{"formula": "Ho2MgTiO6", "sg": "P2_1/c", "xc": "HSE06", "lattice contribution to the thermal conductivity at 300 K, maximum over all directions (Boltzmann transport, HSE06) [W/m·K]": 4.62}
{"formula": "LiCaPb", "sg": "P-6m2", "xc": "r2SCAN", "crystal density [g cm⁻³]": 5.46, "E_compound − E_competing phases [meV per atom]": -23, "cohesive energy of the solid [eV per atom]": 2.76, "D(EF) [per eV per atom]": 0.33}